Simulation summary

monoclinic HfO2 (P21/c), F on O's site next to N on O's site, charge +1, spin 1/2, on the O site with 3 Hf at a mean 2.08 Å and the O site with 3 Hf at a mean 2.08 Å, about C1 symmetry, nucleus: Hf with 5 O at 2.06 to 2.19 Å, 1 N at 2.10 Å and 1 F at 2.17 Å, 2.1 Å from the atom with the most spin by HSE (remark: this charge is never the stable one; the isotropic part lacks core polarization) -> A_iso(¹⁷⁷Hf) -23.7 MHz, dipolar ¹⁷⁷Hf hyperfine coupling constant T (A∥ = a_iso + 2T) 2.69 MHz